Calculated properties

Si in Fd3̄m, ordered alloy formed by replacing 1 out of every 16 Si atoms with Ge, F4̄3m Si₁₅Ge cell, zero net charge, (111)[112̄] shear deformation with all other strains free to relax; r2SCAN meta-GGA (remark: not checked against measurements; earlier instabilities weren't tested); ideal shear strength (first peak of the true stress) 9.24 GPa; engineering shear strain at the peak stress 38.5 %; change in the ideal shear strength from the pure host's -2.3 %
ZrB₂ in P6/mmm, AlB₂-type phase, under pure shear stress on (112̄2) along [1̄1̄23]; RPBE (remark: the same calculation in r2SCAN missed its lab check); ideal shear strength (first peak of the true stress) 38.6 GPa
SiC in F4̄3m, (111)[11̄0] shear loading, all other σij = 0; r2SCAN meta-GGA (remark: this method missed its lab check); ideal shear strength (first peak of the true stress) 35.7 GPa; ratio of the ideal strength to the shear modulus 0.214
GaN in P6₃mc, ordered alloy formed by replacing 1 out of every 2 Ga atoms with In, wurtzite-derived GaInN₂ cell in P3m1, no net charge, (0001) planes fully occupied by indium, shear loading along [1̄21̄0] on (101̄0), relaxed so that only the applied shear stress remains; RPBE (remark: not checked against measurements; earlier instabilities weren't tested); ideal shear strength (first peak of the true stress) 11.5 GPa; engineering shear strain at the peak stress 28 %; change in the ideal shear strength from the pure host's -38.2 %
AlN in P6₃mc, wurtzite phase, under pure shear stress on the (112̄2) plane in the [112̄3̄] direction; RPBE (remark: the same calculation in r2SCAN missed its lab check); ideal shear strength (first peak of the true stress) 13.1 GPa
Al in Fm3̄m, (111)[11̄0] shear loading, all other σij = 0; r2SCAN meta-GGA (remark: this method missed its lab check; in r2SCAN an instability sets in before the peak); ideal shear strength (first peak of the true stress) 4.74 GPa; ratio of the ideal strength to the shear modulus 0.116
GaAs in F-43m, ordered alloy with P on 1 of 4 As sites, neutral Ga4As3P cell of symmetry P-43m, in shear on (111) along [11-2], other stresses relaxed; DFT (PBEsol) (remark: not checked against measurements; another distortion may set in much earlier; earlier instabilities weren't tested); ideal shear strength (first peak of the true stress) 5.34 GPa; engineering shear strain at the peak stress 28 %; change in the ideal shear strength from the pure host's 5.8 %
InP in F4̄3m, (111)[1̄1̄2] shear loading, all other σij = 0; HSE06 on r2SCAN geometries (remark: the same calculation in r2SCAN missed its lab check; in r2SCAN an instability sets in before the peak); ideal shear strength (estimated at r2SCAN's peak strain) 9.38 GPa
Ge in Fd3̄m, shear plane (111), shear direction [112̄], constant isotropic confining pressure 8 GPa, all other stresses relaxed, stress and strain zeroed after pressurization; HSE06 on r2SCAN geometries (remark: not checked against measurements; a rough estimate, from a coarse k-mesh); ideal shear strength (estimated at r2SCAN's peak strain) 6.45 GPa
TiN in Fm-3m, in shear on (111) along [-1-12], other stresses relaxed; DFT (PBEsol) (remark: the same calculation in r2SCAN missed its lab check; in r2SCAN an instability sets in before the peak); ideal shear strength (first peak of the true stress) 32.2 GPa
HfN in Fm3̄m, (001)[110] shear loading, all other σij = 0; DFT (PBEsol) (remark: the same calculation in r2SCAN missed its lab check); ideal shear strength (first peak of the true stress) 31.1 GPa
AlRu in Pm3̄m, (110)[001] shear test under a steady hydrostatic tensile preload of 2 GPa, otherwise free to deform, stress and strain zeroed after preloading; RPBE (remark: not checked against measurements; in r2SCAN an instability sets in before the peak); ideal shear strength (first peak of the true stress) 15.5 GPa; engineering shear strain at the peak stress 21 %